Calculated properties

With ωB97M-V//ωB97X-D3(BJ), we obtain for gaseous BHMeCl (name: chloro(methyl)borane) (remark: the ion is at best metastable) a proportion of B 2p character in the extra electron's orbital in the optimised anion structure of 64 %, a proportion of Cl 3p character in the extra electron's orbital in the optimised anion structure of 8 %, a proportion of H 1s character in the extra electron's orbital in the optimised anion structure of 8 %, a proportion of B 2s character in the extra electron's orbital in the optimised anion structure of 6 %, a proportion of the additional electron's orbital in the relaxed negative ion not described by the free atoms' occupied shells of 13 % and a root-mean-square radius of the excess electron's orbital at the optimized anion geometry of 2.1 Å.
Calculations on gaseous BHBr (name: bromohydridoboron) with ωB97M-V//ωB97X-D3(BJ) yield a proportion of B 2p character in the extra electron's orbital in the optimised anion structure of 47 %, a proportion of B 2s character in the extra electron's orbital in the optimised anion structure of 31 %, a proportion of Br 4p character in the extra electron's orbital in the optimised anion structure of 11 %, a proportion of H 1s character in the extra electron's orbital in the optimised anion structure of 4 %, a proportion of the additional electron's orbital in the relaxed negative ion not described by the free atoms' occupied shells of 7 % and a root-mean-square radius of the excess electron's orbital at the optimized anion geometry of 1.7 Å.
Calculations on gaseous BCl2(NHtBu) (name: (tert-butylamino)dichloroborane) with ωB97M-V//ωB97X-D3(BJ) (remark: the ion is at best metastable) yield a proportion of B 2p character in the extra electron's orbital in the optimised anion structure of 38 %, a proportion of B 2s character in the extra electron's orbital in the optimised anion structure of 18 %, a proportion of Cl 3p character in the extra electron's orbital in the optimised anion structure of 17 %, a proportion of N 2p character in the extra electron's orbital in the optimised anion structure of 6 %, a proportion of H 1s character in the extra electron's orbital in the optimised anion structure of 5 % and a proportion of the additional electron's orbital in the relaxed negative ion not described by the free atoms' occupied shells of 14 %.
With ωB97M-V//ωB97X-D3(BJ), we obtain for gaseous BHEt (name: ethylhydridoboron) (remark: a ground state's spin is unsure) a proportion of B 2p character in the extra electron's orbital in the optimised anion structure of 59 %, a proportion of B 2s character in the extra electron's orbital in the optimised anion structure of 21 %, a proportion of H 1s character in the extra electron's orbital in the optimised anion structure of 8 %, a proportion of the additional electron's orbital in the relaxed negative ion not described by the free atoms' occupied shells of 10 % and a root-mean-square radius of the excess electron's orbital at the optimized anion geometry of 2.0 Å.
With ωB97M-V//ωB97X-D3(BJ), we obtain for gaseous B(CH2Ph)Cl2 (name: (benzyl)dichloroborane) a proportion of B 2p character in the extra electron's orbital in the optimised anion structure of 52 %, a proportion of Cl 3p character in the extra electron's orbital in the optimised anion structure of 17 %, a proportion of B 2s character in the extra electron's orbital in the optimised anion structure of 12 %, a proportion of C 2p character in the extra electron's orbital in the optimised anion structure of 7 %, a proportion of the additional electron's orbital in the relaxed negative ion not described by the free atoms' occupied shells of 10 % and a root-mean-square radius of the excess electron's orbital at the optimized anion geometry of 2.0 Å.
Calculations on gaseous BH2Br (name: bromoborane) with ωB97M-V//ωB97X-D3(BJ) yield a proportion of B 2p character in the extra electron's orbital in the optimised anion structure of 78 %, a proportion of Br 4p character in the extra electron's orbital in the optimised anion structure of 10 %, a proportion of B 2s character in the extra electron's orbital in the optimised anion structure of 5 %, a proportion of the additional electron's orbital in the relaxed negative ion not described by the free atoms' occupied shells of 6 % and a root-mean-square radius of the excess electron's orbital at the optimized anion geometry of 1.9 Å.
Calculations on gaseous BF2I (name: difluoroiodoborane) with ωB97M-V//ωB97X-D3(BJ) yield a proportion of B 2p character in the extra electron's orbital in the optimised anion structure of 30 %, a proportion of B 2s character in the extra electron's orbital in the optimised anion structure of 29 %, a proportion of I 5p character in the extra electron's orbital in the optimised anion structure of 20 %, a proportion of F 2p character in the extra electron's orbital in the optimised anion structure of 10 %, a proportion of the additional electron's orbital in the relaxed negative ion not described by the free atoms' occupied shells of 12 % and a root-mean-square radius of the excess electron's orbital at the optimized anion geometry of 2.0 Å.
Calculations on gaseous BCl2(OEt) (name: dichloro(ethoxy)borane) with ωB97M-V//ωB97X-D3(BJ) (remark: the ion is at best metastable) yield a proportion of B 2p character in the extra electron's orbital in the optimised anion structure of 45 %, a proportion of Cl 3p character in the extra electron's orbital in the optimised anion structure of 19 %, a proportion of B 2s character in the extra electron's orbital in the optimised anion structure of 19 %, a proportion of the additional electron's orbital in the relaxed negative ion not described by the free atoms' occupied shells of 10 % and a root-mean-square radius of the excess electron's orbital at the optimized anion geometry of 1.8 Å.
Calculations on gaseous BH(OH) (name: hydrido(hydroxo)boron) with ωB97M-V//ωB97X-D3(BJ) yield a proportion of B 2p character in the extra electron's orbital in the optimised anion structure of 53 %, a proportion of B 2s character in the extra electron's orbital in the optimised anion structure of 26 %, a proportion of O 2p character in the extra electron's orbital in the optimised anion structure of 6 %, a proportion of the additional electron's orbital in the relaxed negative ion not described by the free atoms' occupied shells of 12 % and a root-mean-square radius of the excess electron's orbital at the optimized anion geometry of 1.9 Å.
With ωB97M-V//ωB97X-D3(BJ), we obtain for gaseous BMeBr2 (name: dibromo(methyl)borane) a proportion of B 2p character in the extra electron's orbital in the optimised anion structure of 46 %, a proportion of Br 4p character in the extra electron's orbital in the optimised anion structure of 19 %, a proportion of B 2s character in the extra electron's orbital in the optimised anion structure of 14 %, a proportion of H 1s character in the extra electron's orbital in the optimised anion structure of 6 %, a proportion of the additional electron's orbital in the relaxed negative ion not described by the free atoms' occupied shells of 13 % and a root-mean-square radius of the excess electron's orbital at the optimized anion geometry of 2.0 Å.
Calculations on gaseous B(SMe)3 (name: tris(methanethiolato)borane) with ωB97M-V//ωB97X-D3(BJ) (remark: the ion is at best metastable) yield a proportion of B 2p character in the extra electron's orbital in the optimised anion structure of 51 %, a proportion of S 3p character in the extra electron's orbital in the optimised anion structure of 22 %, a proportion of B 2s character in the extra electron's orbital in the optimised anion structure of 5 %, a proportion of C 2p character in the extra electron's orbital in the optimised anion structure of 5 %, a proportion of the additional electron's orbital in the relaxed negative ion not described by the free atoms' occupied shells of 12 % and a root-mean-square radius of the excess electron's orbital at the optimized anion geometry of 2.2 Å.
With ωB97M-V//ωB97X-D3(BJ), we obtain for gaseous BCl2(SMe) (name: dichloro(methanethiolato)borane) a proportion of B 2p character in the extra electron's orbital in the optimised anion structure of 52 %, a proportion of Cl 3p character in the extra electron's orbital in the optimised anion structure of 18 %, a proportion of B 2s character in the extra electron's orbital in the optimised anion structure of 10 %, a proportion of C 2p character in the extra electron's orbital in the optimised anion structure of 5 %, a proportion of the additional electron's orbital in the relaxed negative ion not described by the free atoms' occupied shells of 12 % and a root-mean-square radius of the excess electron's orbital at the optimized anion geometry of 1.9 Å.
With ωB97M-V//ωB97X-D3(BJ), we obtain for gaseous BH2(vinyl) (name: vinylborane) a proportion of B 2p character in the extra electron's orbital in the optimised anion structure of 51 %, a proportion of C 2p character in the extra electron's orbital in the optimised anion structure of 47 % and a root-mean-square radius of the excess electron's orbital at the optimized anion geometry of 2.1 Å.